r2SCAN+U gives Ba2NiF6 [I4/mmm] a mean Bader charge (Ba) of 1.72 e, a mean Bader charge (Ni) of 1.47 e and a mean Bader charge (F) of -0.82 e.
r2SCAN+rVV10 predicts that Bi3InS6 [No. 36] has a mean Bader charge (Bi) of 1.43 e, a mean Bader charge (In) of 1.32 e and a mean Bader charge (S) of -0.94 e.
r2SCAN+rVV10 predicts that C14H15ClCuN2O7 [No. 2] has a mean Bader charge (N) of -1.32 e, a mean Bader charge (H) of 0.28 e, a mean Bader charge (Cu) of 1.13 e, a mean Bader charge (C) of 0.47 e, a mean Bader charge (O) of -1.24 e and a mean Bader charge (Cl) of -0.65 e.
r²SCAN predicts that NdPdZn [No. 189] has a mean Bader charge (Nd) of 1.46 e, a mean Bader charge (Pd) of -1.27 e and a mean Bader charge (Zn) of -0.18 e.
r²SCAN gives Mn5As [No. 12] a mean Bader charge (Mn) of 0.22 e and a mean Bader charge (As) of -1.10 e.
r²SCAN gives Na4Au2BiP [No. 38] a mean Bader charge (Na) of 0.82 e, a mean Bader charge (Au) of -0.62 e, a mean Bader charge (Bi) of -1.04 e and a mean Bader charge (P) of -0.99 e.
r²SCAN gives CaLa4Ag5 [No. 123] a mean Bader charge (Ca) of 1.34 e, a mean Bader charge (La) of 1.32 e and a mean Bader charge (Ag) of -1.32 e.
r2SCAN+U predicts that SrNiF5 [No. 15] has a mean Bader charge (Sr) of 1.75 e, a mean Bader charge (Ni) of 1.77 e and a mean Bader charge (F) of -0.70 e.
r2SCAN+rVV10 gives C36H38 [No. 2] a mean Bader charge (C) of -0.01 e and a mean Bader charge (H) of 0.01 e.
r²SCAN gives LaMn4Sb12 [Im-3] a mean Bader charge (La) of 1.49 e, a mean Bader charge (Mn) of 0.55 e and a mean Bader charge (Sb) of -0.31 e.
r²SCAN predicts that Ni2Pt3Ag [P-3m1] has a mean Bader charge (Ni) of 0.44 e, a mean Bader charge (Pt) of -0.35 e and a mean Bader charge (Ag) of 0.16 e.
r²SCAN gives BaTh(PO4)2 [No. 15] a mean Bader charge (Ba) of 1.73 e, a mean Bader charge (Th) of 2.91 e, a mean Bader charge (P) of 3.87 e and a mean Bader charge (O) of -1.55 e.
r²SCAN predicts that Zr2TiAuO [No. 123] has a mean Bader charge (Zr) of 1.43 e, a mean Bader charge (Ti) of 1.04 e, a mean Bader charge (Au) of -2.32 e and a mean Bader charge (O) of -1.58 e.
r²SCAN gives Sc3Sn [Pm-3m] a mean Bader charge (Sc) of 0.81 e and a mean Bader charge (Sn) of -2.43 e.
r2SCAN+rVV10 predicts that Rb2BeBr4 [No. 11] has a mean Bader charge (Rb) of 0.85 e, a mean Bader charge (Be) of 1.69 e and a mean Bader charge (Br) of -0.85 e.
r²SCAN gives Ba4InSn3 [No. 25] a mean Bader charge (Ba) of 1.19 e, a mean Bader charge (In) of -1.02 e and a mean Bader charge (Sn) of -1.25 e.